DFT results

* intermetallic Fe3InSn2 (space group P6/mmm): r²SCAN calculated band gap 0.00 eV
* C4H9NO4S (space group Pc): r2SCAN+D4 energy of formation -0.64 eV per atom
* Pb (space group I4/mmm): rVV10 density of states within about 0.2 eV of the Fermi level 0.571 states/eV per atom, mean Fermi velocity 13.03 10⁵ m/s
* SeO2 (space group Cc): HSE06+BSE binding energy of the lowest direct exciton 1.509 eV, energy of the lowest bright exciton 3.280 eV, refractive index at 589 nm with excitons 2.063 [experiment: SeO2 (P42/mbc): refractive index = 1.76 (at 589 nm)]
* intermetallic Mn4CoPd15 (space group P4/mmm): SOGGA density of states within about 0.4 eV of the Fermi level 1.058 states/eV per atom, spin polarisation near the Fermi level -4.84 %, largest spin moment on one atom 3.844 μB
* Ba2In3GaO8 (space group P3): SG4 volume 18.2 Å³ per atom
* orthorhombic perovskite SrMoO3 (space group Imma), -0.75% uniaxial strain along [001]: GGA-PBEsol energy relative to the unstrained cell 0.412 meV/atom, uniaxial stress, positive in tension -1.459 GPa
* intermetallic Ta2Pd3Pt3 (space group Pmmm): AM05 calculated band gap 0.00 eV